Compound	Symmetry	System	Method	Remark	Result
hydroxylated monoclinic HfO2(001), with 7.6 bridging OH per nm²	-	surface Hf atom (bonded to 6 O, and to N of the adsorbate; 1.1 Å below the adsorbate-free surface's top heavy atom; one of 2 alike) beside the adsorbed product of the step O-H* + Ta(NMe2)5 → O-Ta(NMe2)4* + HNMe2, coverage 0.95 per nm²	HSE06 ΔSCF on r2SCAN+rVV10 geometries	its lab check passed, but had no case like this; its calibration, in a metal, may not carry over; the product may have lower forms; less sure for a transition metal in a compound	Hf 4f7/2 binding energy (referenced to the vacuum level of the adsorbate-free surface, calibrated to one measured line) 21.18 eV
TaC	Fm-3m	free-standing 1.11 nm thick (110) film, 7 atomic layers	PBEsol on rescaled r2SCAN geometries	this method missed its lab check on elements' work functions	work function Φ 4.12 eV
OH-terminated α-cristobalite SiO₂(101) with 4.9 single Si-OH groups per nm²	-	band of the C-H stretch of CH2 bonded to C and N (the 2nd highest in wavenumber of 3 such; one mode per cell) at the reacting site after the step O-H* + SiMe3(NC4H8) → O-SiMe2(NC4H8)* + CH4, 1.6 nm² supercell	rev-vdW-DF2	the product may have lower forms	d_avg of the bonds involved in the stretching mode 1.101 Å
ruthenium	P6₃/mmc	C-F pair, with C interstitial and F substituting off-center for Ru,, supercell: 96 sites, separation: 4.79 Å, shared host neighbors: none, Ru neighbors: 6 for C, 3 for F	r²SCAN	not checked against measurements; may include binding to the vacancy beside F; the interaction reaches far, so further shells and periodic images may matter	Eb (positive if bound) 0.189 eV
non-crystalline In-Ga oxide of metal composition In:Ga = 1:5	-	13 O atoms (those within 4 Å of the defect) at an O vacancy (charge +2; the missing O was bonded to 3 Ga; nearest metals Ga at 1.4 Å, Ga at 2.2 Å, Ga at 2.4 Å, Ga at 3.4 Å and Ga at 3.5 Å)	r²SCAN	not checked against measurements; a learned potential made the glass; the structure isn't a minimum in HSE06; includes a lasting rearrangement of the glass; without the cell's charged background, about 0.2 eV higher per unit of positive charge	average initial-state O 1s core-level binding energy shift relative to the same atoms in the defect-free structure 0.32 eV
niobium disilicide	P6₂22	V_Si–P complex, 5 Nb and 7 Si around the phosphorus atom	r²SCAN	-	shortest P-Nb interatomic distance 2.58 Å; shortest P-Si interatomic distance 2.59 Å; distance from P to the nearest ideal Si lattice site (vacant) 0.03 Å
clean InN(0001)-2×2 with In adatoms	-	neutral As atom on N's site, 1.30 nm² cell	rev-vdW-DF2//r2SCAN+rVV10	r2SCAN+rVV10 missed its lab check	ΔE_seg from layer 6 to layer 2, negative when the atom prefers layer 2 -0.99 eV
forward step from cyclo[CH₂CH₂CHCHCH₂CHCHCH]* to cyclo[CH₂CHCHCH₂CHCHCHCH]* + H* on the Al/Cu-terminated (101) surface of θ-CuAl₂	-	-	harmonic transition-state theory on rev-vdW-DF2	this method missed its lab check on barriers; the surface itself rearranges	log10 of the backward rate constant in site⁻¹ s⁻¹ at 300 °C and unit coverages 7.0
cobalt disilicide	Fm3̄m	Bi diffusion by exchange with a vacancy, occupying the Si lattice site, associated with a missing Si atom	RPBE on r2SCAN geometries	not checked against measurements; activation energies built on it missed their lab check	Em (3D) 1.66 eV; E_saddle,max (solute hops) − E_min (solute–vacancy pair) 1.66 eV
gas-phase conversion of BCl₃ to BCl₂PH₂ via protonolysis by PH₃ with release of HCl	-	-	ωB97M-V//ωB97X-D3(BJ)	this method missed its lab check on activation energies	ΔH‡ (298 K, singlet path, vs. separated reactants) 137.8 kJ/mol
dimolybdenum carbide	Pbcn	Nb solute, Δμi ≤ 0 and vacancy E_f ≥ 0 as the only bounds on the rich limits, no limits from other compounds	RPBE on r2SCAN geometries	not checked against measurements	Q_int (equilibrium, Mo-rich, from the most stable site) 7.14 eV; Q_int (equilibrium, C-rich, from the most stable site) 7.42 eV
Si0.5Ge0.5(100)-(2×1), with one H on each dimer atom	-	etch step (*Si)2(*SiH)GeH → the surface without it + GeH2(g) (GeH2 leaving, with its neighbour's H), at the Ge that starts bonded to H at 1.54, Si at 2.40, Si at 2.41 and Si at 2.44 Å, whose 2.41 Å bond breaks, whose 2.40 Å bond breaks, whose 2.44 Å bond breaks, 1.22 nm² cell	HSE06-D3(BJ)//r2SCAN+rVV10	r2SCAN+rVV10 missed its lab check on barriers; for the first to leave a perfect terrace; one random arrangement of the alloy; the products lie above the transition state; the saddle covers only part of the step	Ea 1.59 eV
KNbO₃ (perovskite)	-	(110) film strained biaxially by +2%, Cm symmetry, apc ≤ bpc, monodomain, 0 K, clamped lattice	r2SCAN+rVV10 with PBEsol's Born charges and ε∞	this method missed its lab check; functionals disagree over twofold along one direction; functionals give different space groups; the cell is polar, so this may be a frozen ferroelectric's response; one mode may be slightly unstable	average static dielectric constant 32.2; out-of-plane static dielectric constant 41.4; static dielectric constant along a 37.8; static dielectric constant along b 37.8; static εr along c 20.9
the aqueous cleavage of the Mo-O bond of MoO2(OH)-OMoO2OH (a cluster model of MoO3) by oxalic acid	-	3 further explicit waters, etchant at 1 mol/L, a path on which the metal first binds the new group	ωB97M-V/SMD//B3LYP-D4	this method missed its lab check; rough, as its top isn't a saddle; the metal has fewer neighbors than in many solids, so may react far more easily than its film; the metal may hold too few waters; ωB97M-V's barriers on metals are below measured ones; forms with a further bridge, which can be much lower, were left out	ΔE‡_elec(gas) contribution to ΔG‡ (25 °C) -17.1 kJ/mol; continuum solvation term of the activation Gibbs energy ΔG‡ at 25 °C 40.1 kJ/mol; ΔZPE term of the free-energy barrier ΔG‡ at 25 °C 4.0 kJ/mol; thermal enthalpy part of the Gibbs energy barrier at 25 °C -3.6 kJ/mol; entropy term (-TΔS) of the free energy barrier at 25 °C 10.3 kJ/mol
initially bare GaAs(110), after adsorbing 8.9 H per nm²	-	1.35 nm² cell	HSE06//r2SCAN+rVV10	r2SCAN+rVV10 missed its lab check on level shifts	vacuum potential energy step change from the unmodified surface, relative to the deep-slab potential -0.18 eV
silicon	-	As–S complex (As_Si–S_Si), charge 0, spin 1/2, about Cs symmetry, nucleus: Si with 1 S at 2.30 Å and 3 Si at 2.33 to 2.35 Å, with the most spin, mean of 2 alike	DD-PBE0 on HSE06 geometries	the cell is far too small for this state	spin-up minus spin-down electron count in the atom's Voronoi cell 0.089 electrons
clean W(110)	-	Cl atom (bonded to Si) of intact adsorbed SiCl4, surface coverage 0.88 nm⁻²	RPBE ΔSCF on r2SCAN+rVV10 geometries	not checked against measurements; at best metastable, as a reacted form is lower; a charge-transfer final state, so the main line may lie higher	Cl 2p3/2 BE shift (after adding the work function of the surface without adsorbates, reference: Cl attached to Si in SiCl₄ vapor) -1.32 eV
a-InGaZnO₄	-	O atom (of those within 4 Å) whose 1s level changes most at interstitial H (charge -1)	LAK ΔSCF on r2SCAN geometries	not checked against measurements; a learned potential made the glass; without the cell's charged background, about 0.2 eV higher per unit of positive charge; some sites aren't minima in HSE06; some sites include a lasting rearrangement of the glass; most sites probably have a lower form	mean shift in O 1s core-electron binding energy (ΔCEBE) across 66 sites, measured from the oxygen average in the defect-free film -0.32 eV; ΔBE(O 1s) relative to the O mean in the defect-free film (min of 66 sites) -1.22 eV; O 1s chemical shift with respect to the average O 1s binding energy in the defect-free film, highest of 66 sites 0.84 eV; average O 1s binding energy of the 4 sites bonded to 2 Ga and 1 Zn minus the average for O in the defect-free film -0.33 eV
protonolysis channel of the gas-phase HfI₄ + (CH₃)₃CNH₂ reaction leading to Hf((CH₃)₃CNH)I3 + HI	-	-	transition-state theory with Eckart tunneling on r2SCAN-D4//ωB97X-D3(BJ)	the same calculation in ωB97M-V missed its lab check on rates	log₁₀ of the second-order rate constant (cm³ molecule⁻¹ s⁻¹) in the infinite-pressure limit at 100 °C -22.1; log₁₀ of the second-order rate constant (cm³ molecule⁻¹ s⁻¹) in the infinite-pressure limit at 200 °C -20.6; log₁₀ of the second-order rate constant (cm³ molecule⁻¹ s⁻¹) in the infinite-pressure limit at 300 °C -19.6; log₁₀ of the second-order rate constant (cm³ molecule⁻¹ s⁻¹) in the infinite-pressure limit at 400 °C -18.9
interstitial Rh in amorphous BN with sp²-hybridized bonding	-	charge: 0, configurational average over supercells	r²SCAN	the glass is a bond-switching model	atoms-in-molecules charge of Rh at the migration TS 0.19 e; M_tot at the migration TS 1 μ_B; nearest-neighbor distance of Rh at the transition state of migration 2.07 Å; elastic strain energy of the glass network at the migration transition state -1.03 eV
Al₃Ru₂	I4/mmm	interstitial C atom (Cᵢ), CH₄/H₂ atmosphere at 1 bar per gas, in the absence of compound formation	PBEsol on rescaled r2SCAN geometries	not checked against measurements	log₁₀ ceq (dissolved C atoms per host atom, T = 100 °C) -29.2; log₁₀ ceq (dissolved C atoms per host atom, T = 400 °C) -14.1; log₁₀ ceq (dissolved C atoms per host atom, T = 800 °C) -6.8
amorphous indium gallium zinc oxide with an atomic ratio of In:Ga:Zn = 10:1:1	-	metal with a share of the trapped electrons at an O vacancy holding one H (charge -1; with two electrons trapped on metals)	r²SCAN	such values missed their lab check, which had only other elements; a learned potential made the glass; most sites may ionize in a larger cell; some sites aren't minima in HSE06; some sites include a lasting rearrangement of the glass; most sites are probably less stable than at charge +1	average magnitude of C_Q = e²qQ/h for ¹¹⁵In over the 20 sites with In–O coordination number 4 228 MHz
Si₃N₄ on the polar planes of GaN	-	Ga atom (bonded to 3 N at 1.98 to 2.06 Å and 1 Ga at 2.61 Å; 1.8 Å from the defect's centre; 6.1 Å into the GaN from the interface at the Ga face (0001) of GaN) at an N vacancy (charge -1; 6.0 Å into the GaN from the interface at the N face (000-1) of GaN) in a stack	r2SCAN ΔSCF on HSE06 geometries	atoms' shifts narrowly missed their lab check; one small model of the interface	Ga 2p CLS vs. the same atom with the defect absent -0.92 eV
Co atom at the coherent Rh/Ru interface with Rh(111) ∥ Ru(0001)	-	on the Rh site 1.1 Å from the interface, 1 solute atom per 0.75 nm², 1:1 surface cell match, 0° rotation, Ru strained by -0.6% and -0.6%	r²SCAN	not checked against measurements; an idealized interface, with no sites tried inside the Ru	segregation energy relative to a substitutional site in bulk Rh (negative = favorable segregation) 0.18 eV